First-principles data

CoScH6 (#166); BLYP; formation energy per atom: -0.26 eV/atom
ZnMgSi2P4 (#82); r²SCAN; formation energy per atom: -0.45 eV/atom
Nb2BaF6 (#162); LDA; formation energy per atom: -3.03 eV/atom
Sn2AuCu2 (#156); SOGGA; formation energy per atom: -0.05 eV/atom
GaAgY (#187); GGA-PBEsol; formation energy per atom: -0.56 eV/atom
PtRbH2 (#63); r²SCAN+D3(BJ); formation energy per atom: -0.33 eV/atom
Ag2SrSnCl6 (R3); r²SCAN+SOC; formation energy per atom: -1.41 eV/atom
Mn2SrCl6 (#162); BEEF-vdW; formation energy per atom: -1.77 eV/atom
ZrSiP2 (#6); GGA-PBEsol; formation energy per atom: -0.86 eV/atom
B5P2As2Sb (R3m); HSE; formation energy per atom: -0.09 eV/atom
Ge3Sn3C2 (#8); PET-OMat-S (machine-learned potential); formation energy per atom: 0.56 eV/atom
GaRbCl3 (#12); r²SCAN+D3(BJ)-ATM (remark: doubtful: it includes the strain energy of another functional's geometry); formation energy per atom: -1.76 eV/atom
ZnMg4S5 (#160); vdW-DF-cx (remark: doubtful: it includes the strain energy of another functional's geometry); formation energy per atom: -1.39 eV/atom
ScLaTe (#129); GGA-PBEsol; formation energy per atom: -1.01 eV/atom
AlInSc4 (#187); MACE-MPA-0 (machine-learned potential); formation energy per atom: -0.36 eV/atom
NbHfAsP (#186); LDA (remark: doubtful: it includes the strain energy of another functional's geometry); formation energy per atom: -1.03 eV/atom